## Sc3HfZr2Ni6 (C2/m)
DFT-LDA results
remark: doubtful: it includes the strain energy of another functional's geometry
formation energy referenced to the P4/mmm phases of ScZrNi2 and ScHfNi2: -0.539 meV atom⁻¹